First-principles data

| Formula | Space group | Case | Method | Remark | Result |
|---|---|---|---|---|---|
| ordered In<sub>0.5</sub>Al<sub>0.5</sub>Bi | No. 115 | (001) plane strained biaxially by +1.6% | GGA-PBE | - | volume 37 Å³/atom |
| NbSnSe4 | - | sheet | GGA-PBEsol | doubtful | work function 5.4 eV |